Within PBEsol, TiTaNbN3 [Imm2] (+2.4% biaxial strain in the (010) plane) is found to have a V/N of 10.5 Å³/atom.

NbSi<sub>6</sub>C<sub>7</sub> [No. 160] was studied in MACE-MPA-0 (machine-learned potential), where its V/N equals 11.1 Å³/atom.

CoPtCu [P3m1] was studied in optB88-vdW (remark: not the ground state), where its V/N equals 13.2 Å³/atom.

Within r2SCAN, HfTaC<sub>2</sub> [No. 8] (-1% biaxial strain in the (001) plane) is found to have a V/N of 11.5 Å³/atom.